compound; symmetry; case; functional; remark; result
β-Ga₂O₃; C2/m; In_Ga-Be_Ga pair, charge +1, spin 1, on the Ga site with 4 O at a mean 1.84 Å and the Ga site with 6 O at a mean 2.00 Å, about C1 symmetry, nucleus: O with 1 Be at 1.73 Å and 2 Ga at 1.93 to 2.11 Å, 2.59 Å from the atom with the most spin; r2SCAN on HSE06 geometries; -; "eQV_zz/h at the ¹⁷O nucleus -7.87 MHz; site spin magnetisation (Voronoi-cell integration) 0.650 electrons"
HfZrO4; Pc; Fe on Hf's site, polar orthorhombic phase, Hf and Zr in alternate (001) planes, charge +1, spin 5/2, about C1 symmetry, nucleus: O with 1 Fe at 2.07 Å, 1 Hf at 2.09 Å and 2 Zr at 2.11 to 2.25 Å, 2.07 Å from the atom with the most spin; r2SCAN on HSE06 geometries; "a lower, rearranged state exists; in a test radical the isotropic part was over 25% off the all-electron value"; "a_iso(¹⁷O) -13.2 MHz; A_dip(¹⁷O) (A∥ = A_iso + 2A_dip) -4.45 MHz"
zinc-blende GaAs; F-43m; Ga on As's site next to N on As's site, charge -1, spin 1/2, about C1 symmetry, nucleus: As with 4 Ga at 2.44 to 2.59 Å, 3.81 Å from the atom with the most spin; PBEsol on HSE06 geometries; -; "⁷⁵As NQCC -12.6 MHz; site spin magnetisation (Voronoi-cell integration) 0.042 electrons"
HfO2; Pca21; Mg on Hf's site, charge -1, spin 1/2, about C1 symmetry, nucleus: Hf with 7 O at 2.02 to 2.24 Å, 2.24 Å from the atom with the most spin; PBEsol on HSE06 geometries; "this charge is never the stable one; the electron may be partly the host's own"; site spin magnetisation (Voronoi-cell integration) -0.008 electrons
monoclinic ZrO₂; -; Sc_Zr-Sc_Zr pair, charge 0, atom: Sc with 7 O at 2.08 to 2.25 Å, part of the defect; PBEsol ΔSCF on r2SCAN geometries; such values missed their lab check, which had only other elements; Sc 2p XPS chemical shift vs. Sc on the Zr site (q = -1) 0.15 eV
H₂SO₄ attack on an In(OH)₂(H₂O)-OIn(OH)₂(H₂O) cluster representing In₂O₃ with In–O bond rupture in aqueous medium; -; 3 extra explicit H2O, [preassociated etchant] = 1 M, via initial coordination of the entering group to the metal; ωB97M-V/SMD//B3LYP-D4; "this method missed its lab check; includes the metal's uptake of water; the metal may hold too few waters; forms with a further bridge, which can be much lower, were left out"; "electronic energy of the uncleaved intermediate with a new non-water group attached to the metal, relative to the sum of the isolated reactant energies -241.0 kJ/mol; electronic energy of the second saddle point (In-O breaking) relative to the separated-reactant asymptote -189.7 kJ/mol"
diamond (Fd-3m) with 3.12% of the C atoms replaced by As (5.5×10²¹ cm⁻³); -; neutral dopants arranged periodically, fixed undoped r2SCAN cell, without spin-orbit interaction; LAK on r2SCAN geometries; the same calculation in HSE06 missed its lab check; theoretical shift in bandgap energy from the undoped to the doped crystal (host-like band edges) -0.384 eV
alpha-Al₂O₃; -; Zr_Al-C_Al pair, charge +1, spin 1/2, about C3 symmetry, nucleus: Zr with 6 O at 2.00 to 2.10 Å, part of the defect, 3.07 Å from the atom with the most spin; PBEsol on HSE06 geometries; "this charge is never the stable one; the isotropic part lacks core polarization"; ⁹¹Zr dipolar hyperfine term T (A∥ = a_iso + 2T) -0.68 MHz
amorphous InGaZnO4 (cooled at 3 K/ps); -; "O atom (bonded to 3 In and 1 Zn; 3.22 Å from the defect) at interstitial H (charge +1; as a hydroxyl; nearest metals Ga at 2.5 Å, In at 2.7 Å, Ga at 2.9 Å, In at 3.1 Å and Zn at 3.1 Å)"; r2SCAN; "not checked against measurements; a learned potential made the glass; without the cell's charged background, about 0.2 eV higher per unit of positive charge; with the core hole its sign may differ"; "ΔEB(O 1s, initial state) with respect to the pristine-film O average 0.06 eV; initial-state chemical shift of the O 1s XPS binding energy from the same atom's defect-free value 0.22 eV"
outward B diffusion at the (100) surface of ferromagnetic Ni; -; from the preferred subsurface site in the top 2.15 Å to the preferred adsorption site, at 1.8 B atoms per nm²; RPBE + harmonic transition-state theory on rescaled rev-vdW-DF2 geometries and vibrations; "not checked against measurements; a host atom moved far off its site"; "lg(k/s⁻¹) at 200 °C 7.0; lg(k/s⁻¹) at 300 °C 8.1; lg(k/s⁻¹) at 400 °C 8.8"
the aqueous cleavage of the Si-O bond of SiF3-OSiH3 (a cluster model of SiO2) by H3PO4 with H3O⁺; -; 3 further explicit waters, etchant at 1 mol/L, its parts already together, associative path; ωB97M-V/SMD//B3LYP-D4; "this method missed its lab check; no saddle was found, so a constrained structure stands in for it"; relative Gibbs energy of TS3 (Si-O scission, 25 °C, separated reactants = 0) 60.8 kJ/mol
α-cristobalite SiO₂(101) slab with 4.9 single Si–OH groups per square nanometer of surface; -; "reaction B-O-H* + SiCl4 → B-O-SiCl3* + HCl (next cycle's ligand exchange; following O-H* + BCl3 → O-BCl2* + HCl and then O-BCl2* + H2O → O-BCl(OH)* + HCl and then O-BCl(OH)* + H2O → O-B(OH)2* + HCl; the grafted B is bonded to one O of the surface), simulation cell of area 1.63 nm²"; HSE06-D3(BJ)//r2SCAN+rVV10; not checked against measurements; "adsorption energy prior to reaction (negative values indicate binding) -0.52 eV; ΔE_rxn (separated reactants → separated products) -0.12 eV; reaction energy from separated reactants to separated products at the most favorable site found -0.28 eV; ΔE (separated reactants → adsorbed products, before desorption) -0.56 eV; desorption energy of the gas-phase product 0.44 eV"
Al; Fm3̄m; In randomly substituted for Al, 25.0 defects per 100 lattice sites; LDA on PBEsol geometries; a cell changed shape, which a film might not allow; N(EF) 0.45 states/(eV atom)
gas-phase dissociative ionization e⁻ + AsMe2(tBu) → AsMe2 + tBu⁺ + 2 e⁻; -; -; ωB97M-V//ωB97X-D3(BJ); not checked against measurements; thermochemical reaction threshold ΔE(0 K) 9.05 eV
the gas-phase protolysis Al(C2H5)(NH2)2 + NH3 → Al(NH2)3 + C2H6; -; -; ωB97M-V//ωB97X-D3(BJ); -; "Eckart tunneling correction factor for the highest transition state at 100 °C 5.2; Eckart tunneling correction factor for the highest transition state at 200 °C 2.6; Eckart tunneling correction factor for the highest transition state at 300 °C 1.9; Eckart tunneling correction factor for the highest transition state at 400 °C 1.6"
Cl-substituted γ-InSe (R3m, 3.12% Cl on the Se site, 5.3×10²⁰ cm⁻³); -; bulk layered compound, periodically repeated neutral dopant, 3-fold In-coordinated site in the top half of its layer along z, undoped r2SCAN+rVV10 lattice parameters, scalar-relativistic; HSE06 on r2SCAN+rVV10 geometries; not checked against measurements; "band velocity at the Fermi surface normalized to the undoped band's (corrected for the dopant array's band folding) 0.96; Fermi-surface spectral weight of the unfolded band 96 %; Cl contribution to the band at the Fermi level 2.7 %; pre-doping band weight on the replaced atom at EF 1.2 %"